formula, symmetry, system, theory, electronic density of states near the Fermi level (within about 0.2 eV) [states/eV per atom]
ordered W0.5Mo0.5C, P6_3/mmc, under biaxial strain of -1.5% in the (0001) plane, DFT-LDA, 0.271